We ran HSE06 ΔSCF on r²SCAN+rVV10 geometries on a C atom (bonded to 3 H and Al, and to Hf of the surface) of intact adsorbed AlHMe2 on hydroxyl-covered monoclinic HfO2(-111) with OH densities of 2.3 nm⁻² (terminal) and 2.3 nm⁻² (bridging) (coverage 0.76 per nm²) (remark: not checked against measurements; a bond of the surface opens) and found that its core-level C 1s binding-energy shift (relative to C bonded to 3 H and Al in gaseous AlHMe2) is -1.38 eV. We ran PBEsol on HSE06 geometries on a nickel–indium defect pair (Ni_i–In_Si) in c-Si (charge 0, spin 1/2, about Cs symmetry, nucleus: Si with 3 Si at 2.33 to 2.35 Å, 1 Ni at 2.35 Å and 1 In at 2.68 Å, 2.35 Å from the atom with the most spin, mean of 2 alike) (remark: the isotropic part lacks core polarization) and found that its ²⁹Si isotropic hyperfine coupling constant is -8.45 MHz and its anisotropic HF interaction constant b for ²⁹Si (defined by A∥ = a + 2b) is -10.7 MHz. We ran optB86b-vdW on r²SCAN geometries on Mg on Si's site in TiSi (Pnma) (rich limits set by the pure elements or spontaneous vacancies, ignoring other compounds) (remark: not checked against measurements) and found that its dissolution energy of Mg from bulk Mg (Ti-rich) is 1.07 eV and its dissolution energy of Mg from bulk Mg (Si-rich) is 2.62 eV. We ran r²SCAN+rVV10 on the reaction Ga(dmae)3* + 3 H* (on O) → Ga vacancy holding 3 H + Ga(dmae)3(g) (dmae = 2-dimethylaminoethoxide) at a top Ga atom (originally bonded to 3 O) on clean β-Ga2O3(010) surface (1.37 nm² cell) (remark: not checked against measurements; a state may be metastable; crowded by its periodic images; the surface is metastable, as it has a lower form) and found that its etch product desorption energy is 5.31 eV. We ran DFT-r2SCAN on a Ga atom (bonded to 4 O; 2.93 Å from the defect) at an O vacancy holding one H (charge +1; as H on metal; the missing O was bonded to 1 Ga and 3 Zn; nearest metals Zn at 1.8 Å, Zn at 1.8 Å, Zn at 2.7 Å, Zn at 2.9 Å and Ga at 2.9 Å) in non-crystalline In–Ga–Zn oxide with [In]:[Ga]:[Zn] = 1:3:6 (remark: such values missed their lab check; a learned potential made the glass; includes a lasting rearrangement of the glass) and found that its ⁷¹Ga QCC (C_Q) is -16.0 MHz and its η (EFG) is 0.68. When H on tetragonal MoSi2(112), Si-terminated and precovered with 9.7 CO fragments/nm² (1.24 nm² cell) is calculated with RPBE//rev-vdW-DF2 (remark: the same calculation in rev-vdW-DF2 missed its lab check on clean surfaces; the surface itself rearranges; the layer rearranges into a lower form than its reference; may include a further rebuilding of the surface), the reaction energy of formation from gaseous H2 is 1.72 eV and the ΔE_ads relative to the clean surface (positive = weaker adsorption) is 2.19 eV. We ran DD-PBE0 on HSE06 geometries on a zinc–fluorine defect pair (Zn_Al–F_O) in alpha-Al2O3 (#167) (charge +1, spin 1/2, about C1 symmetry, nucleus: Al with 6 O at 1.83 to 1.99 Å, 1.91 Å from the atom with the most spin) (remark: the isotropic part lacks core polarization) and found that its ²⁷Al Fermi contact coupling A_iso is -22.1 MHz and its b(²⁷Al) = (A∥ − A_iso)/2 is 1.02 MHz. When the Se_N substitutional at an N dangling-bond site with two Si and one Ga neighbour, near a Si3N4/polar-face Al0.25Ga0.75N interface (1.4 Å into the amorphous Si3N4 from interface 1, the metal face, (0001), of Al0.25Ga0.75N against Si3N4) is calculated with DFT-r2SCAN (remark: one site in one model; not checked against measurements), the passivation reaction energy (negative if exothermic) exchanging atoms with trigonal Se and N2 molecules (Fermi level at mid-gap of Al0.25Ga0.75N) is -0.01 eV.